With r²SCAN with spin–orbit coupling, we obtain for conduction electrons in Sr₄Al₆CrO₁₆ (I4̄m2) (remark: The electrons are so heavy that they may hop rather than move in bands, which the calculation assumes) a thermopower at 600 K for a doping level of 1e+18 cm⁻³ of -727 uV/K, a thermopower at 600 K for a doping level of 1e+19 cm⁻³ of -528 uV/K, a thermopower at 600 K for a doping level of 1e+20 cm⁻³ of -329 uV/K and a thermopower at 600 K for a doping level of 1e+21 cm⁻³ of -121 uV/K.
With r²SCAN with spin–orbit coupling, we obtain for conduction electrons in Ag₅BiF₈ (I4̄m2) a thermopower at 600 K for a doping level of 1e+18 cm⁻³ of -663 uV/K, a thermopower at 600 K for a doping level of 1e+19 cm⁻³ of -465 uV/K, a thermopower at 600 K for a doping level of 1e+20 cm⁻³ of -268 uV/K and a thermopower at 600 K for a doping level of 1e+21 cm⁻³ of -92 uV/K.
Calculations on holes in the valence band of Ba₃In₂(PO₄)₄ (P2₁/c) with HSE06 with spin–orbit coupling (remark: The holes are so heavy that they may hop rather than move in bands, which the calculation assumes) yield a thermopower at 600 K for a doping level of 1e+18 cm⁻³ of 781 uV/K, a thermopower at 600 K for a doping level of 1e+19 cm⁻³ of 582 uV/K, a thermopower at 600 K for a doping level of 1e+20 cm⁻³ of 384 uV/K and a thermopower at 600 K for a doping level of 1e+21 cm⁻³ of 186 uV/K.
Calculations on holes in the valence band of Cd₂Si₂As₃P (C2) with r²SCAN with spin–orbit coupling yield a thermopower at 600 K for a doping level of 1e+18 cm⁻³ of 553 uV/K, a thermopower at 600 K for a doping level of 1e+19 cm⁻³ of 363 uV/K, a thermopower at 600 K for a doping level of 1e+20 cm⁻³ of 214 uV/K and a thermopower at 600 K for a doping level of 1e+21 cm⁻³ of 112 uV/K.
Calculations on holes in the valence band of PtIn₆Si₂O₉ (Fm3̄m) with HSE06 with spin–orbit coupling yield a thermopower at 600 K for a doping level of 1e+18 cm⁻³ of 781 uV/K, a thermopower at 600 K for a doping level of 1e+19 cm⁻³ of 583 uV/K, a thermopower at 600 K for a doping level of 1e+20 cm⁻³ of 384 uV/K and a thermopower at 600 K for a doping level of 1e+21 cm⁻³ of 183 uV/K.
Calculations on conduction electrons in Hf₂SeS₃ (P3̄m1) with HSE06 with spin–orbit coupling yield a thermopower at 600 K for a doping level of 1e+18 cm⁻³ of -572 uV/K, a thermopower at 600 K for a doping level of 1e+19 cm⁻³ of -378 uV/K, a thermopower at 600 K for a doping level of 1e+20 cm⁻³ of -214 uV/K and a thermopower at 600 K for a doping level of 1e+21 cm⁻³ of -129 uV/K.
With r²SCAN with spin–orbit coupling, we obtain for holes in Sb3AsS6 (Pmc21) (remark: The undoped crystal's own electrons and holes change the coefficient by 10 μV/K or more up to 10¹⁸ per cm³ at 900 K, and the second set's often at heavier doping and lower temperature too. Those values hang on the gap, and on giving electrons and holes the same relaxation time. r2SCAN usually makes a gap too narrow. HSE06 gives these bands a gap of 1.42 eV) a thermopower at 600 K for a doping level of 1e+18 cm⁻³ of 698 uV/K, a thermopower at 600 K for a doping level of 1e+19 cm⁻³ of 500 uV/K, a thermopower at 600 K for a doping level of 1e+20 cm⁻³ of 303 uV/K and a thermopower at 600 K for a doping level of 1e+21 cm⁻³ of 118 uV/K.
With r²SCAN with spin–orbit coupling, we obtain for holes in the valence band of barium indate (Ima2) a thermopower at 600 K for a doping level of 1e+18 cm⁻³ of 587 uV/K, a thermopower at 600 K for a doping level of 1e+19 cm⁻³ of 389 uV/K, a thermopower at 600 K for a doping level of 1e+20 cm⁻³ of 191 uV/K and a thermopower at 600 K for a doping level of 1e+21 cm⁻³ of 36 uV/K.
Calculations on conduction electrons in calcium tantalum oxynitride (Pmc2₁) with r²SCAN with spin–orbit coupling yield a thermopower at 600 K for a doping level of 1e+18 cm⁻³ of -630 uV/K, a thermopower at 600 K for a doping level of 1e+19 cm⁻³ of -434 uV/K, a thermopower at 600 K for a doping level of 1e+20 cm⁻³ of -257 uV/K and a thermopower at 600 K for a doping level of 1e+21 cm⁻³ of -127 uV/K.
Calculations on conduction electrons in AgCuCdGeSe₄ (I4̄) with r²SCAN with spin–orbit coupling (remark: The undoped crystal's own electrons and holes change the coefficient by 10 μV/K or more up to 10¹⁸ per cm³ at 600 K and up to 10¹⁹ at 900 K, and the second set's often at heavier doping and lower temperature too. Those values hang on the gap, and on giving electrons and holes the same relaxation time. r2SCAN usually makes a gap too narrow. HSE06 gives these bands a gap of 0.76 eV) yield a thermopower at 600 K for a doping level of 1e+18 cm⁻³ of -115 uV/K and a thermopower at 600 K for a doping level of 1e+19 cm⁻³ of -99 uV/K.
Calculations on holes in the valence band of Cs₂P₃ (Fmmm) with r²SCAN with spin–orbit coupling (remark: The undoped crystal's own electrons and holes change the coefficient by 10 μV/K or more up to 10¹⁸ per cm³ at 900 K, and the second set's often at heavier doping and lower temperature too. Those values hang on the gap, and on giving electrons and holes the same relaxation time. r2SCAN usually makes a gap too narrow. HSE06 gives these bands a gap of 1.37 eV) yield a thermopower at 600 K for a doping level of 1e+18 cm⁻³ of 598 uV/K, a thermopower at 600 K for a doping level of 1e+19 cm⁻³ of 401 uV/K, a thermopower at 600 K for a doping level of 1e+20 cm⁻³ of 215 uV/K and a thermopower at 600 K for a doping level of 1e+21 cm⁻³ of 87 uV/K.
With r²SCAN with spin–orbit coupling, we obtain for electrons in GaAl3O6 (R-3) a thermopower at 600 K for a doping level of 1e+18 cm⁻³ of -463 uV/K, a thermopower at 600 K for a doping level of 1e+19 cm⁻³ of -268 uV/K and a thermopower at 600 K for a doping level of 1e+20 cm⁻³ of -103 uV/K.